Simulation summary

HISS run on near-interface O vacancy at the nitrided SiO2/Si(001) interface, 0.1 Å from interface 1 in a-SiO2, coordinated by 2 Si (remark: one site in one model; shallow levels aren't counted) finished: stable defect charge state q from VBM to CBM of Si = 0.00 e